Q: What does r2SCAN with HSE06 band edges give for a gold substitutional on lead (AuPb) in antiferroelectric PbZrO3 (4h Wyckoff site, 8 O neighbours, mean distance 2.73 Å) (remark: this method missed its lab check)?
A: The highest stable charge q is 3 e and the lowest stable net charge is -3 e.

Task: estimate the hybrid DFT (HSE06) result for a barium substitutional on gallium (BaGa) in GaAlSb2 [#115] (chemically ordered alloy) (remark: a further charge may be stable; not checked against measurements).
Answer: highest stable charge q 0.00 e and lowest stable net charge -1 e